First-principles data

Crystal  Space group  Functional  L* value  CIELAB a*  b* coordinate in CIELAB colour space  Chroma C*
AgCuGeF6  P-31c  r²SCAN  27  0.00  0.00  0.00
Zr2In3  Fdd2  r²SCAN  76  2  1  2
Zr$_6$CoSe$_2$  P$\bar{6}$2m  r²SCAN  80  1  4  4
Sb$_2$Se  P2/m  r²SCAN+rVV10  89  -1  -2  3